Computed values

Compound; Space group; Method; Size of the longitudinal piezoelectric coefficient d along c [pC/N]
Ca3Ga3TaSi2O14; P321; r2SCAN, for one domain at 0 K; 0.0